According to DFT (r2SCAN), Al3Sc4Ge (space group Pmm2, #25) has a DOS at the Fermi level of 0.76 per eV per atom. At the DFT (r2SCAN) level, Sn6Mn6Tm (space group P6/mmm, #191) shows a DOS at the Fermi level of 0.51 per eV per atom.